| compound | space group | case | method | workfunction [eV] |
|---|---|---|---|---|
| (130)-oriented TiW2CoB3 surface | No. 63 | no spin | r²SCAN | 4.75 |
| (01-12)-oriented MnRu2Al3 surface | No. 164 | - | r²SCAN | 4.76 |
| (110)-oriented Heusler Co2MnSi surface | - | - | r²SCAN | 4.71 |
| zinc tin antimonide (ZnSnSb2) | No. 51 | (001) surface | r2SCAN+rVV10 | 4.66 |
| (11-21)-oriented Zr3O surface | No. 193 | - | r²SCAN | 3.63 |
| (0001)-oriented Mn3FeTe6 surface | No. 163 | - | r²SCAN | 4.52 |
| YCoAl4 | Cmcm | (150) surface, no spin | r²SCAN | 3.90 |
| CrAs | P63/mmc | (10-11) surface | r²SCAN | 4.32 |
| (013)-oriented TiCuSi surface | No. 62 | - | r²SCAN | 4.32 |
| (110)-oriented SmRu2B2 surface | No. 70 | - | r²SCAN | 4.50 |
| (107)-oriented Ni2Pd3 surface | No. 139 | - | r²SCAN | 4.71 |
| (110)-oriented MnCo3Ga4 surface | No. 123 | - | r²SCAN | 4.73 |